Computed values

compound & space group & method & average interband ε₂ between 800 and 2500 nm \\
\hline
PdPt & #141 & r2SCAN meta-GGA & 64 \\
TbCu2Si2 & I4/mmm & r2SCAN meta-GGA & 17 \\
Ca2AuSb & Amm2 & r²SCAN+rVV10 & 8.0 \\
SmCoSi3 & I4mm & r2SCAN meta-GGA & 30 \\
Rh$_{5}$Ga$_{2}$As & #55 & r2SCAN meta-GGA & 39 \\
ZrNb$_{2}$Ge$_{2}$ & #127 & r2SCAN meta-GGA & 42 \\
Nb3MoRu2 & Cmmm & r2SCAN meta-GGA & 48 \\
La$_{4}$SiTe$_{3}$ & #139 & r²SCAN+rVV10 & 5.4 \\
HfRh$_{4}$Zn$_{2}$In & #123 & r2SCAN meta-GGA & 25 \\
Pt4Cu & R-3m & r2SCAN meta-GGA & 50 \\
Zr$_{2}$IrAl & #11 & r2SCAN meta-GGA & 34 \\
Sc$_{2}$TiNiIr$_{2}$Al$_{3}$ & #38 & r2SCAN meta-GGA & 40 \\
TiNb$_{2}$B$_{4}$ & #71 & r2SCAN meta-GGA & 37 \\
Mg$_{2}$RhAu$_{3}$ & #6 & r2SCAN meta-GGA & 32 \\
PdCu$_{4}$Zn & #12 & r2SCAN meta-GGA & 29 \\
MgHf3N & Cmcm & r2SCAN meta-GGA & 25 \\
BaPdZnSb$_{2}$ & #129 & r²SCAN+rVV10 & 24 \\
Zr$_{6}$NiAs$_{2}$ & #189 & r2SCAN meta-GGA & 36 \\
Zr$_{2}$Pt$_{3}$Zn & #99 & r2SCAN meta-GGA & 13 \\
MgTi$_{5}$Mn$_{4}$ & #123 & r2SCAN meta-GGA & 43 \\
BaSr$_{3}$Zn & #221 & r2SCAN meta-GGA & 27 \\
La2C & Cmce & r²SCAN+rVV10 & 21 \\
VMoP$_{2}$ & #44 & r2SCAN meta-GGA & 19 \\
Ba$_{5}$Ga$_{2}$Al$_{3}$Pb & #187 & r2SCAN meta-GGA & 21 \\
VW & #74 & r2SCAN meta-GGA & 42 \\
Sc$_{2}$Ru$_{2}$Al & #71 & r2SCAN meta-GGA & 39 \\
Y$_{2}$Pt$_{3}$Zn & #194 & r2SCAN meta-GGA & 29 \\
La$_{3}$RuPt$_{2}$ & #123 & r2SCAN meta-GGA & 31 \\
SnGeP$_{2}$ & #46 & r2SCAN meta-GGA & 9.5 \\
LaYGe$_{2}$ & #38 & r2SCAN meta-GGA & 20 \\
Sc$_{2}$Mo$_{4}$Si$_{5}$ & #72 & r2SCAN meta-GGA & 25 \\
SbTeSe3 & P21/m & r²SCAN+rVV10 & 22 \\